DFT results

At the HSE level, BaLu2CoO5 in Pnma shows a largest unsigned sphere-projected magnetic moment among cobalt sites of 2.51 μ_B.

At the r²SCAN level, Ba2PtGa5 in Cmcm, no. 63 shows an average Bader charge of Ba of 1.23 e, an average Bader charge of Pt of -1.27 e and an average Bader charge of Ga of -0.24 e.

At the r²SCAN level, FeCoSn2 in P2/m, no. 10 shows an average Bader volume of Fe of 12.9 Å^3, an average Bader volume of Co of 13.4 Å^3 and an average Bader volume of Sn of 22.2 Å^3.

At the r2SCAN+U level, BaMnF4 in Cmc2_1, no. 36 shows an electric field gradient (EFG) Vzz at barium nuclei of 13.9 ×10²¹ V/m², a η of the EFG at Ba of 0.28, a magnitude of CQ(Ba) of 79.6 MHz, a highest zero-field quadrupole resonance frequency of the Ba nuclei of 40.3 MHz, an electric field gradient (EFG) Vzz at manganese nuclei of -1.27 ×10²¹ V/m² and a η of the EFG at Mn of 0.25.